Calculated properties

With r²SCAN, we obtain for Cu3Ag in C2/m a volume of 13.0 Å³ per atom.